Simulation summary

r2SCAN+U fit to orders gives Ni2BrCl3 (R-3m) (transition: Curie) a Curie-Weiss temperature from energy mapping of 59 K.

r2SCAN+U fit to orders gives MnF3 (P312) (transition: Curie) a Curie-Weiss temperature from energy mapping of 363 K, a spin-wave bandwidth (total-energy mapping method) of 112 meV and a spin-wave stiffness D from energy mapping of 88 meV Å². In experiments on MnF3 (C2/c), the Curie-Weiss temperature is 8 K (Curie-Weiss fit above about 50 K, magnetic susceptibility).

r2SCAN+U fit to orders predicts that Mn3Br5 (Pm) (transition: Curie) has a Curie-Weiss temperature from energy mapping of -303 K.

r2SCAN+U+rVV10 fit to orders gives WF3 (Pm-3m) (transition: Néel) a Curie-Weiss temperature from energy mapping of -455 K, a spin-wave bandwidth (total-energy mapping method) of 77 meV and a spin-wave speed c from a spin model fitted to the energies of magnetic orderings of 27.4 km/s.

r2SCAN+rVV10 fit to orders gives LiFeSiO4 (I-4) (transition: Néel) a Curie-Weiss temperature from energy mapping of -13 K, a spin-wave bandwidth (total-energy mapping method) of 1 meV and a spin-wave speed c from a spin model fitted to the energies of magnetic orderings of 0.6 km/s.

r2SCAN+U fit to orders predicts that TlSr2MnO5 (Ima2) (transition: Néel) has a Curie-Weiss temperature from energy mapping of -348 K, a spin-wave bandwidth (total-energy mapping method) of 39 meV and a spin-wave speed c from a spin model fitted to the energies of magnetic orderings of 22.8 km/s.

r2SCAN fit to orders gives ZnMn2O3 (P-4m2) (transition: Néel) a Curie-Weiss temperature from energy mapping of -1551 K and a spin-wave bandwidth (total-energy mapping method) of 94 meV.

r2SCAN+U fit to orders gives LiMoF4 (I41md) (transition: Néel) a Curie-Weiss temperature from energy mapping of -3 K, a spin-wave bandwidth (total-energy mapping method) of 1 meV and a spin-wave speed c from a spin model fitted to the energies of magnetic orderings of 0.2 km/s.

r2SCAN+U fit to orders gives Rb2CrF4 (Cmce) (transition: Curie) a Curie-Weiss temperature from energy mapping of 124 K and a spin-wave bandwidth (total-energy mapping method) of 32 meV.

r2SCAN fit to orders gives Cr5SBr8 (C2/m) (transition: Néel) a Curie-Weiss temperature from energy mapping of -258 K.

r2SCAN+U fit to orders gives MnO (P321) (transition: Néel) a Curie-Weiss temperature from energy mapping of -1042 K. When MnO (fcc, Fm-3m) is measured, the Curie-Weiss temperature is -610 K.

r2SCAN+U fit to orders gives VO2 (Pca21) a Curie-Weiss temperature from energy mapping of 323 K and a spin-wave stiffness D from energy mapping of 331 meV Å². Experiment gives VO2 (rutile, P42/mnm) a Curie-Weiss temperature of -720 K (magnetic susceptibility).